Crystal, Symmetry, Method, Result
monoclinic Li5PaO5, C2/m, r2SCAN, ε∞ (r2SCAN) 3.26
BaCu2S2, I4/mmm, "r2SCAN+rVV10 with independent particles and HSE06's gap, where absorption reaches 1 per μm", photon energy at α = 1 × 10⁴ cm⁻¹ 1.42 eV